Computed values

A (001) film of RuIr3Co (about 10 Å thick (on the ordered crystal's own axes), with Ni for the outermost Ir) was studied in HSE06 hybrid DFT, where its density of electronic states g(E) within roughly 0.2 eV on either side of the Fermi level equals 0.458 states/eV per atom, its spin polarization P close to the Fermi level equals -1.01 % and its largest on-site spin moment equals 2.304 μ_B.
Within HSEsol, a (100) slab of SrPdAl3 (I4mm, tetragonal) (10.8 Å film) (remark: doubtful) is found to have a density of electronic states g(E) within roughly 0.2 eV on either side of the Fermi level of 0.459 states/eV per atom.
A (101) slab of Hf5Co4Pd (P4/mmm, tetragonal) (9.2 Å film) was studied in GGA-PBEsol, where its density of electronic states g(E) within roughly 0.2 eV on either side of the Fermi level equals 0.888 states/eV per atom, its spin polarization P close to the Fermi level equals -6.66 % and its largest on-site spin moment equals 0.725 μ_B.
Within GGA-PBEsol, the (11-20) surface of LaAuAs (P3m1) (11.0 Å film) is found to have a density of electronic states g(E) within roughly 0.2 eV on either side of the Fermi level of 0.343 states/eV per atom.
A (001) slab of TaNb2O6 (P4_2/mnm, tetragonal) (4.4 Å film) was studied in GGA-PBEsol, where its density of electronic states g(E) within roughly 0.2 eV on either side of the Fermi level equals 0.622 states/eV per atom.
The (110) surface of Ag4CuIn (P4/mmm) (6.3 Å film) was studied in HISS (remark: doubtful), where its density of electronic states g(E) within roughly 0.2 eV on either side of the Fermi level equals 0.381 states/eV per atom.
A (110) slab of MgTaRu2 (Fm-3m, cubic) (8.8 Å film) was studied in WC, where its density of electronic states g(E) within roughly 0.2 eV on either side of the Fermi level equals 0.838 states/eV per atom.
The (110) surface of LaYAg2 (Fm-3m) (13.0 Å film) was studied in r2SCAN+SOC, where its density of electronic states g(E) within roughly 0.2 eV on either side of the Fermi level equals 0.882 states/eV per atom.
Within r2SCAN+D3(BJ)-ATM, Ti4RuAg (P4/mmm) is found to have a density of electronic states g(E) within roughly 0.2 eV on either side of the Fermi level of 0.516 states/eV per atom.
A (110) film of NbWMo (about 8 Å thick ({10-10} on the underlying hexagonal axes), with Ta for the outermost W) was studied in MS-PBEl, where its density of electronic states g(E) within roughly 0.2 eV on either side of the Fermi level equals 0.926 states/eV per atom.
Within GGA-PBEsol, a (101) slab of PdAg4Zn5 (P4/mmm, tetragonal) (6.0 Å film) is found to have a density of electronic states g(E) within roughly 0.2 eV on either side of the Fermi level of 0.398 states/eV per atom.
Within HSEsol, a (010) slab of Ca2AgCu2 (C2/c, monoclinic) (5.6 Å film) (remark: doubtful) is found to have a density of electronic states g(E) within roughly 0.2 eV on either side of the Fermi level of 0.382 states/eV per atom.
Within r2SCAN meta-GGA, a (110) slab of Ni4CuAl3 (P4/mmm, tetragonal) (8.1 Å film) is found to have a density of electronic states g(E) within roughly 0.2 eV on either side of the Fermi level of 0.555 states/eV per atom.
Within GGA-PBEsol, a (110) slab of NaCl-type CeN (8.8 Å film) is found to have a density of electronic states g(E) within roughly 0.2 eV on either side of the Fermi level of 2.214 states/eV per atom.
A (110) slab of Hf3TaRh2 (P4/mmm, tetragonal) (9.2 Å film) was studied in HSE06 hybrid DFT, where its density of electronic states g(E) within roughly 0.2 eV on either side of the Fermi level equals 0.447 states/eV per atom.
Within r2SCAN meta-GGA, a (101) slab of MoNi4 (I4/m, tetragonal) (11.9 Å film) is found to have a density of electronic states g(E) within roughly 0.2 eV on either side of the Fermi level of 0.963 states/eV per atom.
Within DFT-LDA, a (101) slab of MgNb2Ir3 (P4/mmm, tetragonal) (11.3 Å film) is found to have a density of electronic states g(E) within roughly 0.2 eV on either side of the Fermi level of 0.695 states/eV per atom.
A sheet of CaC12 (P6/mmm, hexagonal) (2 layers) was studied in HSE12s, where its density of electronic states g(E) within roughly 0.2 eV on either side of the Fermi level equals 0.166 states/eV per atom.
A (11-20) slab of Mo2CrRuN4 (P3m1, trigonal) (4.2 Å film) was studied in r2SCAN meta-GGA, where its density of electronic states g(E) within roughly 0.2 eV on either side of the Fermi level equals 0.559 states/eV per atom.
A (010) slab of LaYNiCu (Amm2, orthorhombic) (7.5 Å film) was studied in DFT-LDA, where its density of electronic states g(E) within roughly 0.2 eV on either side of the Fermi level equals 0.762 states/eV per atom.
Within AM05, a (0001) slab of MnNi3 (P6_3/mmc, hexagonal) (4.0 Å film) (remark: doubtful) is found to have a density of electronic states g(E) within roughly 0.2 eV on either side of the Fermi level of 1.242 states/eV per atom and a spin polarization P close to the Fermi level of -57.16 %.
The (11-20) surface of Mg4Ag3Sn (R-3m) (4.7 Å film) was studied in HSE06 hybrid DFT, where its density of electronic states g(E) within roughly 0.2 eV on either side of the Fermi level equals 0.300 states/eV per atom.
A (010) film of Nb3Mo2Ru (about 14 Å thick ({110} on the underlying cubic axes), with Pt for the outermost Ru) was studied in rev-vdW-DF2 (remark: doubtful), where its density of electronic states g(E) within roughly 0.2 eV on either side of the Fermi level equals 0.729 states/eV per atom.
The (11-20) surface of SrCaNiZn (R3m) (6.3 Å film) was studied in AM05, where its density of electronic states g(E) within roughly 0.2 eV on either side of the Fermi level equals 0.641 states/eV per atom.